Simulation summary

With r2SCAN meta-GGA, we obtain for B₂MoV (No. 38) a density of states N(E) averaged over approximately E_F ± 0.2 eV of 0.437 states/eV per atom and an average electron speed at the Fermi level of 4.696 10⁵ m/s.
Calculations on Co2PdGeSi2 (P4/mmm) (at 6 GPa) with PBEsol+SOC yield a net magnetic moment μ of 0.17 μ_B/atom.
Calculations on Bi₂FInO₄ (No. 12) (+1.6% biaxial (001) strain at constant perpendicular cell length) with PBEsol+D3(BJ) yield a calculated direct band gap of 2.058 eV.
With r2SCAN meta-GGA, we obtain for KAg3CdC6N6 (P312) (+0.5% biaxial strain in the (0001) plane) a conduction-band effective mass of 0.58 mₑ.
Calculations on GePdPtSi (No. 99) with r2SCAN meta-GGA yield a density of states N(E) averaged over approximately E_F ± 0.2 eV of 0.172 states/eV per atom, an average electron speed at the Fermi level of 8.408 10⁵ m/s, a shear modulus (VRH average) of 64.11 GPa, an aggregate Young's modulus Y (VRH) of 169.6 GPa, a second-order elastic constant C11 of 185.4 GPa and a second-order elastic constant C12 of 131.8 GPa.
With SCAN, we obtain for HfZrNbN3 (P3m1) a density of states N(E) averaged over approximately E_F ± 0.2 eV of 0.330 states/eV per atom.
With mTASK, we obtain for alpha-Ga2O3 (R-3c) a calculated direct band gap of 4.754 eV. In the lab, it shows a smallest direct gap of 5.3 eV (α (corundum)).
Calculations on N₂ScY (No. 12) with r2SCAN meta-GGA yield a calculated E_g of 0.47 eV.